DFT results

ScHBrI in P63mc, on the lattice of YHBrI by HSE06+D3 -> calculated E_g 3.19 eV